Within DFT (r2SCAN), TaNb5Ru2 (I4/mmm) is found to have a bulk modulus of 219 GPa. Ge2Te3 (R-3m) was studied in r2SCAN+rVV10, where its interband ε2 (0.5 eV) equals 42, its interband ε2 (0.75 eV) equals 29, its interband ε2 (1 eV) equals 18, its interband ε2 (1.25 eV) equals 21, its interband ε2 (1.5 eV) equals 18 and its interband ε2 (2 eV) equals 14.